Relaxed structures from a DFT study of these cases:
- cleavage on the (0001) plane of Si (P63/mmc); hexagonal-diamond structure
- the (0001) surface of Si (P63/mmc); hexagonal-diamond structure, cut between atomic planes 2.37 Å apart

They can include metastable forms, forms that only their symmetry keeps from distorting, and reference structures, such as a clean host or a free molecule. Many lattices were held, and may come from another functional. Learned potentials proposed many of the starting structures, and made any amorphous part.

A slab (12 Si atoms), relaxed in r2SCAN with the first 4 atoms held:
12
Lattice="3.8291 0 0 1.9146 3.3161 0 0 0 29.1" pbc="T T F"
Si 1.915 1.105 12.587
Si 3.829 2.211 13.386
Si 3.829 2.211 15.755
Si 1.915 1.105 16.555
Si 1.915 1.105 6.37
Si 3.829 2.211 7.022
Si 3.829 2.211 9.431
Si 1.915 1.105 10.213
Si 1.915 1.105 18.928
Si 3.829 2.211 19.711
Si 3.829 2.211 22.119
Si 1.915 1.105 22.771

A slab (12 Si atoms, net moment 2 μB), relaxed in r2SCAN with the first 4 atoms held:
12
Lattice="3.8291 0 0 1.9146 3.3161 0 0 0 29.1" pbc="T T F"
Si 1.915 1.105 12.586
Si 3.829 2.21 13.386
Si 3.829 2.21 15.755
Si 1.915 1.105 16.554
Si 1.915 1.105 6.313
Si 3.829 2.21 7.025
Si 3.829 2.21 9.424
Si 1.915 1.105 10.215
Si 1.915 1.105 18.925
Si 3.829 2.21 19.717
Si 3.829 2.21 22.115
Si 1.915 1.105 22.827

The crystal (Si), relaxed in PBEsol with the lattice free:
{"group": "P6_3/mmc", "cell": {"a": 3.826, "c": 6.327}, "sites": [["Si", "4f", "1/3", "2/3", 0.563]]}

A slab (24 Si atoms, net moment 4 μB), relaxed in r2SCAN with the first 8 atoms held:
24
Lattice="3.8291 0 0 0 6.6323 0 0 0 29.1" pbc="T T F"
Si 1.915 1.105 12.587
Si 0 4.422 12.587
Si 0 2.211 13.386
Si 1.915 5.527 13.386
Si 0 2.211 15.755
Si 1.915 5.527 15.755
Si 1.915 1.105 16.555
Si 0 4.422 16.555
Si 1.915 1.105 6.313
Si 0 4.422 6.313
Si 0 2.211 7.024
Si 1.915 5.527 7.024
Si 0 2.211 9.423
Si 1.915 5.527 9.423
Si 1.915 1.105 10.216
Si 0 4.422 10.216
Si 1.915 1.105 18.926
Si 0 4.422 18.926
Si 0 2.211 19.719
Si 1.915 5.527 19.719
Si 0 2.211 22.118
Si 1.915 5.527 22.118
Si 1.915 1.105 22.829
Si 0 4.422 22.829

A slab (48 Si atoms, net moment 8 μB), relaxed in r2SCAN with the first 16 atoms held:
48
Lattice="7.6583 0 0 3.8291 6.6323 0 0 0 29.1" pbc="T T F"
Si 1.915 1.105 12.587
Si 5.744 1.105 12.587
Si 3.829 4.422 12.587
Si 7.658 4.422 12.587
Si 3.829 2.211 13.386
Si 7.658 2.211 13.386
Si 5.744 5.527 13.386
Si 9.573 5.527 13.386
Si 3.829 2.211 15.755
Si 7.658 2.211 15.755
Si 5.744 5.527 15.755
Si 9.573 5.527 15.755
Si 1.915 1.105 16.555
Si 5.744 1.105 16.555
Si 3.829 4.422 16.555
Si 7.658 4.422 16.555
Si 1.915 1.105 6.313
Si 5.744 1.105 6.313
Si 3.829 4.422 6.313
Si 7.658 4.422 6.313
Si 3.829 2.211 7.024
Si 7.658 2.211 7.024
Si 5.744 5.527 7.024
Si 9.573 5.527 7.024
Si 3.829 2.211 9.423
Si 7.658 2.211 9.423
Si 5.744 5.527 9.423
Si 9.573 5.527 9.423
Si 1.915 1.105 10.216
Si 5.744 1.105 10.216
Si 3.829 4.422 10.216
Si 7.658 4.422 10.216
Si 1.915 1.105 18.926
Si 5.744 1.105 18.926
Si 3.829 4.422 18.926
Si 7.658 4.422 18.926
Si 3.829 2.211 19.719
Si 7.658 2.211 19.719
Si 5.744 5.527 19.719
Si 9.573 5.527 19.719
Si 3.829 2.211 22.118
Si 7.658 2.211 22.118
Si 5.744 5.527 22.118
Si 9.573 5.527 22.118
Si 1.915 1.105 22.829
Si 5.744 1.105 22.829
Si 3.829 4.422 22.829
Si 7.658 4.422 22.829

A slab (48 Si atoms), relaxed in r2SCAN with the first 8 atoms held:
48
Lattice="7.6583 0 0 3.8291 6.6323 0 0 0 32.3" pbc="T T F"
Si 1.915 1.105 15.755
Si 5.744 1.105 15.755
Si 3.829 4.422 15.755
Si 7.658 4.422 15.755
Si 3.829 2.211 16.555
Si 7.658 2.211 16.555
Si 5.744 5.527 16.555
Si 9.573 5.527 16.555
Si 3.939 0.059 6.056
Si 5.749 3.187 6.089
Si 7.54 0.07 6.152
Si 1.93 0.476 7.123
Si 4.379 4.728 7.124
Si 7.118 4.739 7.12
Si 5.713 1.11 7.188
Si 1.917 1.102 9.413
Si 3.833 4.422 9.416
Si 7.656 4.424 9.409
Si 5.742 1.105 9.497
Si 3.822 2.215 10.213
Si 7.665 2.215 10.201
Si 5.745 5.527 10.233
Si 9.573 5.519 10.208
Si 3.824 2.213 12.589
Si 7.664 2.214 12.578
Si 5.745 5.528 12.612
Si 9.572 5.522 12.585
Si 1.912 1.113 13.388
Si 5.747 1.107 13.378
Si 3.824 4.419 13.386
Si 7.664 4.415 13.387
Si 3.829 2.139 18.922
Si 5.805 5.562 18.922
Si 9.51 5.563 18.922
Si 7.658 2.211 18.958
Si 3.829 4.422 19.383
Si 1.901 1.113 19.82
Si 5.757 1.113 19.82
Si 7.658 4.407 19.821
Si 3.831 4.422 21.67
Si 1.802 1.171 22.255
Si 5.857 1.171 22.255
Si 7.659 4.291 22.255
Si 3.83 2.319 22.803
Si 5.651 5.473 22.803
Si 9.668 5.473 22.803
Si 7.659 2.211 23.345
Si 3.829 4.422 24.071

A slab (24 Si atoms), relaxed in r2SCAN with the first 8 atoms held:
24
Lattice="3.8291 0 0 0 6.6323 0 0 0 29.1" pbc="T T F"
Si 1.911 1.105 12.588
Si 3.826 4.422 12.588
Si 3.826 2.211 13.387
Si 1.911 5.527 13.387
Si 3.826 2.211 15.756
Si 1.911 5.527 15.756
Si 1.911 1.105 16.555
Si 3.826 4.422 16.555
Si 1.911 6.581 5.85
Si 3.826 1.075 6.347
Si 3.826 3.242 7.15
Si 1.911 4.635 7.197
Si 3.826 2.273 9.365
Si 1.911 5.458 9.431
Si 1.911 1.109 10.117
Si 3.826 4.426 10.291
Si 3.826 4.423 18.852
Si 1.911 1.108 19.026
Si 1.911 5.457 19.707
Si 3.826 2.27 19.781
Si 1.911 4.644 21.941
Si 3.826 3.254 21.993
Si 3.826 1.082 22.777
Si 1.911 6.59 23.289
